DFT results

ScZr3Pt2 in Pmc21 was studied in r2SCAN, where its mean Bader basin volume V_Bader of Sc equals 12.1 Å³, its mean Bader basin volume V_Bader of Zr equals 15.7 Å³ and its mean Bader basin volume V_Bader of Pt equals 32.7 Å³.
K2Zr(IO3)6 in R-3 was studied in r2SCAN, where its mean Bader basin volume V_Bader of K equals 20.1 Å³, its mean Bader basin volume V_Bader of Zr equals 10.1 Å³, its mean Bader basin volume V_Bader of I equals 16.8 Å³ and its mean Bader basin volume V_Bader of O equals 15.8 Å³.
Within r2SCAN+rVV10, Sr6Sb2PS in P21/c is found to have a mean Bader basin volume V_Bader of Sr of 23.2 Å³, a mean Bader basin volume V_Bader of Sb of 65.1 Å³, a mean Bader basin volume V_Bader of P of 43.9 Å³ and a mean Bader basin volume V_Bader of S of 38.1 Å³.
CoMnAsO6 in C2/c was studied in r2SCAN+U, where its mean Bader basin volume V_Bader of Co equals 8.0 Å³, its mean Bader basin volume V_Bader of Mn equals 6.5 Å³, its mean Bader basin volume V_Bader of As equals 5.7 Å³ and its mean Bader basin volume V_Bader of O equals 10.9 Å³.
Within r2SCAN, Sr2Ir3PdGe4 in P-4m2 is found to have a mean Bader basin volume V_Bader of Sr of 17.1 Å³, a mean Bader basin volume V_Bader of Ir of 24.1 Å³, a mean Bader basin volume V_Bader of Pd of 19.4 Å³ and a mean Bader basin volume V_Bader of Ge of 16.2 Å³.
TaW2Se4S2 in R3m was studied in r2SCAN+rVV10, where its mean Bader basin volume V_Bader of Ta equals 12.5 Å³, its mean Bader basin volume V_Bader of W equals 14.3 Å³, its mean Bader basin volume V_Bader of Se equals 23.7 Å³ and its mean Bader basin volume V_Bader of S equals 23.0 Å³.
Within r2SCAN, Ca4AuSn3 in P4/mmm is found to have a mean Bader basin volume V_Bader of Ca of 14.8 Å³, a mean Bader basin volume V_Bader of Au of 33.4 Å³ and a mean Bader basin volume V_Bader of Sn of 40.6 Å³.
Within r2SCAN+U, CuFeIrO6 in C2/c is found to have a mean Bader basin volume V_Bader of Cu of 9.1 Å³, a mean Bader basin volume V_Bader of Fe of 6.9 Å³, a mean Bader basin volume V_Bader of Ir of 10.6 Å³ and a mean Bader basin volume V_Bader of O of 11.3 Å³.